Calculated properties

amorphous Ga2O3, O atom (neighbours Ga at 1.88 Å (which has 4 O), Ga at 1.89 Å (4 O), Ga at 1.95 Å (5 O); 1.97 Å from the defect) at an O vacancy (charge +2; the missing O was bonded to 2 Ga; nearest metals Ga at 2.4 Å, Ga at 2.7 Å, Ga at 3.0 Å, Ga at 3.3 Å and Ga at 3.5 Å)
functional: r2SCAN ΔSCF
remark: not checked against measurements; a learned potential made the glass; without the cell's charged background, about 0.2 eV higher per unit of positive charge
O 1s binding energy relative to the average for oxygen in the defect-free film: 0.71 eV

amorphous InGaZnO4, O atom (of a hydroxyl; neighbours Zn at 1.93 Å (which has 4 O), In at 2.08 Å (6 O); H at 0.986 Å; 0.99 Å from the defect) at interstitial H (charge +1; as a hydroxyl; nearest metals Zn at 2.5 Å, In at 2.6 Å, Ga at 3.0 Å, In at 3.0 Å and In at 3.2 Å)
functional: HSE06 ΔSCF on r2SCAN geometries
remark: a learned potential made the glass; includes a lasting rearrangement of the glass; without the cell's charged background, about 0.2 eV higher per unit of positive charge
O 1s binding energy relative to the average for oxygen in the defect-free film: 0.97 eV

non-crystalline In–Ga–Zn oxide with [In]:[Ga]:[Zn] = 3:1:1, O atom (neighbours Ga at 2.01 Å (which has 5 O), In at 2.20 Å (5 O), In at 2.20 Å (5 O), In at 2.27 Å (5 O)), defect-free, quenched sample 3
functional: HSE06 ΔSCF on r2SCAN geometries
remark: not checked against measurements; a learned potential made the glass
O 1s binding energy relative to the average for oxygen in the defect-free film: -0.07 eV

amorphous In-Ga-Zn oxide (In:Ga:Zn = 5:1:6), random atom, defect-free
functional: r2SCAN ΔSCF
remark: not checked against measurements; a learned potential made the glass
site-averaged oxygen 1s core-electron binding energy shift (ΔCEBE) for the 5 sites bonded to 1 indium and 3 zinc atoms, relative to the oxygen mean in the defect-free film: 0.15 eV
ΔEB(Zn 2p) relative to the Zn average in the defect-free film (mean of 8 sites): -0.06 eV
lowest Zn 2p core-level shift among 8 sites, relative to the mean Zn 2p binding energy of the defect-free film: -0.28 eV
maximum ΔEB(Zn 2p) over 8 sites, referenced to the mean for Zn in the defect-free film: 0.36 eV
dispersion (1 s.d.) of zinc 2p core-level shifts among 8 sites: 0.20 eV
average Zn 2p binding energy shift of the 5 Zn atoms coordinated by 4 O, with respect to the Zn average in the defect-free film: -0.04 eV

silanol-terminated SiO2 (α-cristobalite, (101) face) with 4.9 single ≡Si–OH sites per nm², O atom (in Cl3H2HfO3Zr; bonded to H and Zr; accepting an H bond from O) of the adsorbed product of the step Zr-O-H* + HfCl4 → Zr-O-HfCl3* + HCl (earlier: ZrCl4 binds at O-H and loses Cl as HCl, then H2O replaces the grafted group's Cl with OH, releasing HCl (three times)), coverage 0.61 per nm²
functional: PBEsol ΔSCF on r2SCAN+rVV10 geometries
remark: not checked against measurements; the product may have lower forms
EB(O 1s) − EB(O 1s of O bonded to 2 H in gas-phase H2O): -1.80 eV

a-GaZnO (Ga:Zn = 5:1), random atom, defect-free
functional: r2SCAN ΔSCF
remark: not checked against measurements; a learned potential made the glass
maximum ΔEB(O 1s) over 16 sites, referenced to the mean for O in the defect-free film: 0.82 eV
dispersion (1 s.d.) of oxygen 1s core-level shifts among 16 sites: 0.50 eV
site-averaged oxygen 1s core-electron binding energy shift (ΔCEBE) for the 4 sites bonded to 2 gallium and 1 zinc atoms, relative to the oxygen mean in the defect-free film: -0.03 eV
average O 1s binding energy shift of the 7 O atoms coordinated by 3 Ga, with respect to the O average in the defect-free film: 0.30 eV
ΔEB(Zn 2p) relative to the Zn average in the defect-free film (mean of 4 sites): -0.35 eV
lowest Zn 2p core-level shift among 4 sites, relative to the mean Zn 2p binding energy of the defect-free film: -0.54 eV

In-terminated InAs(001) capped with Al2O3, O atom (bonded to 2 Al at 1.73 to 1.77 Å and 1 In at 2.35 Å; 1.3 Å into the amorphous Al2O3 from the interface) in a stack
functional: r2SCAN ΔSCF on HSE06 geometries
remark: atoms' shifts narrowly missed their lab check; one small model of the interface
O 1s XPS peak shift towards higher binding energy from the average position inside the amorphous Al2O3: -0.28 eV

monoclinic ZrO2(-111) hydroxylated to 4.5 bridged OH groups/nm², O atom (bonded to Mo, and to Zr of the surface) of intact adsorbed MoO2Cl2, coverage 0.75 per nm²
functional: HSE06 ΔSCF on r2SCAN+rVV10 geometries
remark: not checked against measurements; a bond of the surface opens
O 1s core-level shift with respect to Mo-bound O in gaseous MoO2Cl2: -2.77 eV

non-crystalline In–Ga–Zn oxide with [In]:[Ga]:[Zn] = 1:3:2, O atom (neighbours Ga at 1.87 Å (which has 4 O), Ga at 1.89 Å (4 O), Zn at 2.10 Å (4 O); 2.52 Å from the defect) at an O vacancy holding one H (charge -1; as H on metal; the missing O was bonded to 2 Ga and 1 Zn; nearest metals Zn at 1.2 Å, Ga at 1.8 Å, Ga at 2.2 Å, Zn at 3.1 Å and Zn at 3.6 Å)
functional: HSE06 ΔSCF on r2SCAN geometries
remark: not checked against measurements; a learned potential made the glass; metals trap two of the electrons, and in HSE06 such forms are almost never as stable as charge +1; includes a lasting rearrangement of the glass; without the cell's charged background, about 0.2 eV higher per unit of positive charge
O 1s binding energy relative to the average for oxygen in the defect-free film: 0.20 eV

amorphous In-Zn oxide (In:Zn = 1:3), O atom (neighbours In at 2.04 Å (which has 4 O), Zn at 2.13 Å (5 O), Zn at 2.14 Å (5 O), Zn at 2.15 Å (4 O); 2.78 Å from the defect) at an O vacancy holding one H (charge +1; as H on metal; the missing O was bonded to 1 In and 3 Zn; nearest metals In at 1.9 Å, Zn at 2.0 Å, Zn at 2.0 Å, Zn at 2.3 Å and Zn at 3.4 Å)
functional: HSE06 ΔSCF on r2SCAN geometries
remark: not checked against measurements; a learned potential made the glass; includes a lasting rearrangement of the glass; without the cell's charged background, about 0.2 eV higher per unit of positive charge
O 1s binding energy relative to the average for oxygen in the defect-free film: 0.18 eV

p(2×2)-O/Ir(111) (0.25 ML, fcc hollow), O atom (bonded to Mo, and to Ir of the surface) of intact adsorbed MoO2Cl2, coverage 0.98 per nm²
functional: RPBE ΔSCF on r2SCAN+rVV10 geometries
remark: not checked against measurements; a bond of the surface opens
BE(O 1s) + Φ(adsorbate-free surface) − BE(O 1s, O bonded to Mo in MoO2Cl2 gas): -2.94 eV

bare Cu(111), O atom (bonded to H and S) of intact adsorbed MeSO3H, coverage 1.14 per nm²
functional: r2SCAN ΔSCF on r2SCAN+rVV10 geometries
remark: not checked against measurements
core-level O 1s binding-energy shift (relative to O bonded to H and S in gaseous MeSO3H, after adding the adsorbate-free surface's work function): -2.20 eV
initial-state part of the O 1s shift (relative to O bonded to H and S in gaseous MeSO3H, after adding the adsorbate-free surface's work function): 0.42 eV
final-state (screening) part of the O 1s shift (relative to O bonded to H and S in gaseous MeSO3H, after adding the adsorbate-free surface's work function): -2.62 eV

metal-insulator-metal stack (monoclinic HfO2(001), TaC(001) electrodes), O atom (bonded to 3 Hf at 2.04 to 2.14 Å; 4.7 Å into the monoclinic HfO2(001) from the electrode's outer plane) in a stack
functional: PBEsol ΔSCF on r2SCAN geometries
remark: atoms' shifts narrowly missed their lab check; one small model of the interface; the shift's zero is unsure by a few tenths of an eV
O 1s peak shift towards higher binding energy from the average position in monoclinic HfO2(001) at 3 to 5.5 Å from the metal surface: -0.02 eV
initial-state (IS) core-level shift ΔEIS of O 1s, with the mean binding energy 3 to 5.5 Å away from the metal in monoclinic HfO2(001) taken as zero: -0.01 eV
O 1s core-level shift (CLS), final-state part only, relative to the mean BE 3–5.5 Å from the metal in the monoclinic HfO2(001) layer: -0.01 eV

orthorhombic Hf0.5Zr0.5O2 sandwiched between two TiN(111) electrodes with 5.6 extra O/nm², O atom (bonded to 3 Ti at 2.08 to 2.16 Å, 1 Al at 2.11 Å and 1 Hf at 2.15 Å; bonded to the added Al; 1.2 Å outside the electrode's outer plane that the polarization points towards) at Al on N's site (in the electrode's outer plane that the polarization points towards) in a stack
functional: r2SCAN ΔSCF
remark: atoms' shifts narrowly missed their lab check; one small model of the interface; the oxide has a head-to-head domain wall; includes a wider rearrangement of the stack; atoms move off their sites
ΔBE (O 1s, same atom, with defect minus without): 0.48 eV

bixbyite In2O3, Te_O, charge 0, atom: O with 4 In at 2.07 to 2.25 Å, 4.4 Å from the defect
functional: r2SCAN ΔSCF
remark: such values missed their lab check
ΔBE(O 1s) vs. defect-free bulk: 0.40 eV
initial-state component of the oxygen 1s XPS chemical shift, referenced to the defect-free host: 0.35 eV
final-state contribution to the O 1s core-level shift relative to the perfect crystal: 0.05 eV

Al2SiO5 on (0001)-oriented GaN, O atom (bonded to 1 Al at 1.72 Å and 1 Ga at 1.83 Å with an angle of 127°; 1.0 Å into the amorphous Al2SiO5 from the interface at the Ga face (0001) of GaN) in a stack
functional: PBEsol ΔSCF on HSE06 geometries
remark: atoms' shifts narrowly missed their lab check; one small model of the interface
O 1s XPS peak shift towards higher binding energy from the average position inside the amorphous Al2SiO5: -1.77 eV
O 1s BE shift due to initial-state effects, relative to the average BE inside the a-Al2SiO5 layer: -0.87 eV
core-hole screening contribution to the O 1s shift with respect to the average line in the interior of the amorphous Al2SiO5: -0.90 eV